DFT results

Task: estimate the DFT (PBEsol) result for Ag$_{2}$CaSi$_{2}$ in I4/mmm, tetragonal ((100) in-plane biaxial strain of +1.2%).
Answer: volume 18.8 Å³ per atom

Task: estimate the B3PW91 result for ordered Ga$_{0.75}$Al$_{0.25}$As$_{0.75}$Sb$_{0.25}$ in R3m, rhombohedral.
Answer: computed smallest direct gap 0.983 eV